Calculated properties

## tetragonal ordered Sn0.1Si0.4Ge0.5 (I-4m2)
GGA-PBEsol results
formation energy: 0.05 eV/atom

## Ti2VCu3 (P3m1), at 4 GPa
LDA results
density of states within about 0.2 eV of the Fermi level: 0.846 states/eV per atom

## orthorhombic ordered Ga0.5Al0.5As0.5Sb0.5 (Pmm2), biaxial ε_∥ = -2%, (001) plane
LDA results
energy relative to the unstrained cell: 6.703 meV/atom
mean in-plane stress, positive in tension: -2.195 GPa

## tetragonal tin difluoride (SnF2) (P4_12_12), biaxial ε_∥ = -1%, (110) plane
r²SCAN results
remark: doubtful: it includes the strain energy of another functional's geometry
energy relative to the unstrained cell: -1.708 meV/atom